Simulation summary

At the r²SCAN+rVV10 shifted to the HSE06 gap level, C12H17ClN2OS (P-1) shows an onset of direct absorption at 1 per μm of 4.51 eV, a computed onset above band gap of 0.03 eV, an onset of direct absorption at 10 per μm of 4.53 eV, a direct absorption at 589 nm of 0.00 per μm and an efficiency of an ideal solar cell 0.5 μm thick by direct absorption of 0.0 %. At the DFT-r2SCAN level, TiWMnFe (F4̄3m) shows a states at the Fermi level of 0.59 per eV per atom.